When RuCp2 adsorbed on bare monoclinic HfO2(001) (associative (non-dissociative) adsorption at 0.95 nm⁻²) is calculated with r2SCAN+rVV10 (remark: the surface is metastable, as it has a lower form; a bond of the surface opens), the slab deformation energy is 0.36 eV, the energy cost of distorting the adsorbate from its free geometry to its adsorbed geometry is 0.09 eV, the E$_{int}$ between the deformed adsorbate and surface is -1.75 eV and the adsorption energy contribution from nonlocal vdW correlation is -0.49 eV.
When dicobalt hexacarbonyl tert-butylacetylene adsorbed on amorphous SiO2 with 4.1 Si-CH3 per nm² (associative (non-dissociative) adsorption at 0.69 nm⁻²) is calculated with r2SCAN+rVV10 (remark: one small patch, and a learned potential made the glass), the slab deformation energy is 0.02 eV, the energy cost of distorting the adsorbate from its free geometry to its adsorbed geometry is 0.01 eV, the E$_{int}$ between the deformed adsorbate and surface is -0.72 eV and the adsorption energy contribution from nonlocal vdW correlation is -0.51 eV.